crystal	system	method	remark	result
parallel-stacked PtSe2 (top)/GaSe (bottom) bilayer in the AbbA CaB configuration	atomic planes listed from the bottom, A/B/C for anions, layers strained to share one in-plane unit cell	optB86b-vdW	not checked against measurements; sensitive to the choice of valence shells	interlayer sliding energy relative to the AbbA BcA registry -1.18 meV per unit cell; interlayer spacing d (between the facing atomic planes) 3.063 angstrom
a parallel bilayer of CdI2-type PbCl2 on InSe with its upper layer shifted 1/6 of the cell's long diagonal from AbbA AbC stacking	sites lettered from the bottom, anions in capitals, strained to a common lattice, AbbA BcA is at 1/3	r²SCAN+rVV10	not checked against measurements	interlayer sliding energy relative to the AbbA BcA registry 48.50 meV per unit cell; interlayer spacing d (between the facing atomic planes) 3.475 angstrom; electrostatic potential difference (vacuum above minus vacuum below) 40.0 mV
parallel bilayer of ZrSe2 on GaSe in AbbA AbC stacking	atomic planes listed from the bottom, A/B/C for anions, layers strained to share one in-plane unit cell	LDA	not checked against measurements	interlayer sliding energy relative to the AbbA BcA registry 73.52 meV per unit cell; interlayer spacing d (between the facing atomic planes) 3.596 angstrom; electrostatic potential difference (vacuum above minus vacuum below) -252.6 mV
parallel bilayer of SnS2 on GaS with its upper layer shifted 7/12 of the cell's long diagonal from AbbA AbC stacking	sites lettered from the bottom, anions in capitals, strained to a common lattice, AbbA BcA is at 1/3	r²SCAN+rVV10	not checked against measurements	interlayer sliding energy relative to the AbbA BcA registry 10.71 meV per unit cell; interlayer spacing d (between the facing atomic planes) 3.214 angstrom; electrostatic potential difference (vacuum above minus vacuum below) -3.6 mV